First-principles data

| crystal | space group | method | 11 component of the elastic stiffness tensor in Voigt notation [GPa] | 12 component of the elastic stiffness tensor in Voigt notation [GPa] | 44 component of the elastic stiffness tensor in Voigt notation [GPa] |
|---|---|---|---|---|---|
| TiAuIn | F-43m | DFT (r2SCAN) | 164 | 95.5 | 58.0 |